Ti4AuAsC2 (P-6m2, hexagonal); GGA-PBEsol; lowest optical phonon frequency at Γ (imaginary shown as negative) 65.66 1/cm; phonon-limited in-plane resistivity ρab at 300 K 60.32 μΩ-cm; phonon resistivity ρph parallel to c at T = 300 K 68.97 μΩ-cm; EPC constant λ 0.855; electron mean free path at 300 K 2.891 nm
MgNiTh2N4 (Pmm2), +3% shear strain between [001] and [100]; HSE12s (remark: doubtful); calculated electronic band gap 1.74 eV